According to RPBE + transition-state theory with r²SCAN vibrations, TiSi$_{2}$ (Cmcm) (at stoichiometry) (remark: the same calculation in r2SCAN missed its lab check on diffusion in compounds; leaves out a mechanism that could be faster; a lower path may exist) has a Arrhenius activation energy at 300 °C of the net-transport (not tracer) diffusivity of Si (along a) of 1.60 eV, a log10 of the net-transport (not tracer) diffusivity of Si in cm²/s at 100 °C (along a) of -23.0, a log10 of the net-transport (not tracer) diffusivity of Si in cm²/s at 300 °C (along a) of -15.4 and a log10 of the net-transport (not tracer) diffusivity of Si in cm²/s at 400 °C (along a) of -13.3.